Simulation summary

* AlP (P6₃mc), on the lattice of AlAs: LDA ⟨d_NN⟩ 2.441 angstrom, ⟨d_NN⟩ (P site, 4-fold coordination) 2.444 angstrom
* Ge (Ia-3), +3% biaxial strain in the (110) plane, other dimensions held: r²SCAN ⟨d_NN⟩ 2.452 angstrom, shortest Ge nearest-neighbour distance 2.451 angstrom, longest Ge bond length in the first coordination shell 2.578 angstrom
* Gd₂O₃ (P-3m1), on the lattice of Y2O3: PBEsol ⟨d_NN⟩ 2.263 angstrom, ⟨d_NN⟩ (Gd site, 7-fold coordination) 2.356 angstrom
* AlBN₂ (P-4m2), +1.2% shear strain between [100] and [001]: PBEsol ⟨d_NN⟩ 1.688 angstrom, shortest Al nearest-neighbour distance 1.838 angstrom, longest Al bond length in the first coordination shell 1.847 angstrom
* RbZrBr₃ (P6₃/mmc), +1.5% shear strain between [1-100] and [11-20]: PBEsol ⟨d_NN⟩ 2.922 angstrom, shortest Br nearest-neighbour distance 2.761 angstrom, longest Br bond length in the first coordination shell 2.769 angstrom
* LaBiAl₂O₆ (R32), +2.25% shear strain between [1-100] and [0001]: PBEsol (remark: doubtful: the cells may differ in a second way, such as a distortion that only some of them made, so their differences needn't come from the stated change) ⟨d_NN⟩ 1.999 angstrom
* SnSiGe₂ (Pm), +2% uniaxial strain along [001], other dimensions held: PBEsol ⟨d_NN⟩ 2.477 angstrom, shortest Sn nearest-neighbour distance 2.609 angstrom, longest Sn bond length in the first coordination shell 2.669 angstrom
* ScAl₂B₃N₆ (P-6m2), on the lattice of GaAl2B3N6: r²SCAN+D3(BJ) ⟨d_NN⟩ 1.666 angstrom, ⟨d_NN⟩ (Sc site, 3-fold coordination) 1.661 angstrom
* SnSeTe, free-standing 2D crystal, on the lattice of MoSeTe: PBEsol ⟨d_NN⟩ 2.811 angstrom, z_max − z_min of the atomic positions 5.441 angstrom, ⟨d_NN⟩ (Sn site, 6-fold coordination) 3.149 angstrom
* Sc2Pb2CP2 (P-6m2), on the lattice of Sc2Cd2CP2: PBE ⟨d_NN⟩ 2.335 angstrom, first-shell ⟨d⟩ at the Pb site 2.285 angstrom
* Ga₂S₃ (R-3c), on the lattice of In2S3: PBE ⟨d_NN⟩ 2.633 angstrom, ⟨d_NN⟩ (Ga site, 6-fold coordination) 2.643 angstrom
* SnGeSSe (Pm), +2% biaxial strain in the (001) plane, other dimensions held: rev-vdW-DF2 ⟨d_NN⟩ 2.586 angstrom, shortest Se nearest-neighbour distance 2.583 angstrom, longest Se bond length in the first coordination shell 2.825 angstrom
* Ru₂NiAl₃ (Pmmm), +2.25% uniaxial strain along [100], other dimensions held: PBE ⟨d_NN⟩ 2.558 angstrom, shortest Ru nearest-neighbour distance 2.519 angstrom, longest Ru bond length in the first coordination shell 3.101 angstrom
* ZrTiS₆, free-standing 2D crystal, +3% biaxial strain in its plane: PBEsol ⟨d_NN⟩ 2.301 angstrom, z_max − z_min of the atomic positions 5.642 angstrom, shortest Zr nearest-neighbour distance 2.574 angstrom, longest Zr bond length in the first coordination shell 2.727 angstrom
* CdCrMnO₄ (C2/c), +3.6% shear strain between [100] and [010]: PBEsol ⟨d_NN⟩ 1.963 angstrom, shortest O nearest-neighbour distance 1.889 angstrom, longest O bond length in the first coordination shell 2.239 angstrom
* NbMoS₄, free-standing 2D crystal, +1.5% uniaxial strain in its plane, at right angles to a shortest lattice vector, other dimensions held: PBEsol ⟨d_NN⟩ 2.415 angstrom, z_max − z_min of the atomic positions 3.101 angstrom, shortest S nearest-neighbour distance 2.410 angstrom, longest S bond length in the first coordination shell 2.468 angstrom
* α-TiO (C2/m), +2% biaxial strain in the (001) plane, other dimensions held: r²SCAN ⟨d_NN⟩ 2.070 angstrom, shortest O nearest-neighbour distance 1.994 angstrom, longest O bond length in the first coordination shell 2.155 angstrom
* YInGa₂O₆ (R32), on the lattice of YInAl2O6: PBEsol ⟨d_NN⟩ 1.946 angstrom, ⟨d_NN⟩ (Ga site, 6-fold coordination) 1.916 angstrom
* ZnSiO₃ (Ibam), +2% biaxial strain in the (100) plane, other dimensions held: PBEsol ⟨d_NN⟩ 1.711 angstrom, shortest Si nearest-neighbour distance 1.643 angstrom, longest Si bond length in the first coordination shell 1.657 angstrom
* PdZn₃ (P-6m2), on the lattice of PdAg3: PBEsol ⟨d_NN⟩ 2.713 angstrom, ⟨d_NN⟩ (Zn site, 12-fold coordination) 2.861 angstrom
* Cu3O4 (Fd-3m), on the lattice of Co3O4: PBEsol ⟨d_NN⟩ 1.868 angstrom, first-shell ⟨d⟩ at the Cu site 1.907 angstrom
* W₂Hf₂Se₇Te (P3m1), on the lattice of W2Re2Se7Te: PBE+D3(BJ) ⟨d_NN⟩ 2.588 angstrom, ⟨d_NN⟩ (Hf site, 6-fold coordination) 2.611 angstrom
* SnHfS2Se2, sheet: PBE ⟨d_NN⟩ 2.590 angstrom, z_max − z_min of the atomic positions 3.086 angstrom, a-axis length 3.721 angstrom, unit-cell edge length b 6.606 angstrom, ⟨d_NN⟩ (Hf site, 6-fold coordination) 2.641 angstrom
* HfPtPd₂Ge₂ (P2/m), +2.4% shear strain between [100] and [010]: PBE ⟨d_NN⟩ 2.647 angstrom, shortest Pd nearest-neighbour distance 2.528 angstrom, longest Pd bond length in the first coordination shell 3.229 angstrom
* W₂Ni (I4/mmm), on the lattice of W2Mo: PBEsol ⟨d_NN⟩ 2.711 angstrom, ⟨d_NN⟩ (Ni site, 8-fold coordination) 2.743 angstrom
* Pt₂Pd₃RuSi₃ (Pm), -2.25% uniaxial strain along [100], other dimensions held: r²SCAN ⟨d_NN⟩ 2.391 angstrom, shortest Si nearest-neighbour distance 2.328 angstrom, longest Si bond length in the first coordination shell 2.595 angstrom
* HfVS₄, free-standing 2D crystal, +1% biaxial strain in its plane: PBEsol ⟨d_NN⟩ 2.413 angstrom, z_max − z_min of the atomic positions 2.938 angstrom, shortest S nearest-neighbour distance 2.392 angstrom, longest S bond length in the first coordination shell 2.516 angstrom
* In₂GaAlN₄ (Cm), +2.25% uniaxial strain along [100], other dimensions held: PBE ⟨d_NN⟩ 2.004 angstrom, shortest N nearest-neighbour distance 1.943 angstrom, longest N bond length in the first coordination shell 2.211 angstrom
* ScInSb₂S₆, free-standing 2D crystal: PBEsol ⟨d_NN⟩ 2.566 angstrom, z_max − z_min of the atomic positions 6.313 angstrom, a-axis length 3.770 angstrom, unit-cell edge length b 6.735 angstrom, first-shell ⟨d⟩ at the S site 2.685 angstrom
* W3MoSe8 (Pmm2), +4.5% biaxial strain in the (010) plane, other dimensions held: PBE+D3(BJ) ⟨d_NN⟩ 2.565 angstrom, shortest Mo nearest-neighbour distance 2.564 angstrom, longest Mo bond length in the first coordination shell 2.571 angstrom
* IrPtSi2 (P21/m), +1.5% biaxial strain in the (001) plane, other dimensions held: PBE ⟨d_NN⟩ 2.434 angstrom, shortest Ir nearest-neighbour distance 2.419 angstrom, longest Ir bond length in the first coordination shell 3.052 angstrom
* PdNi6AgIn4 (Pmm2), +2.25% biaxial strain in the (001) plane, other dimensions held: PBE ⟨d_NN⟩ 2.596 angstrom, shortest In nearest-neighbour distance 2.601 angstrom, longest In bond length in the first coordination shell 3.093 angstrom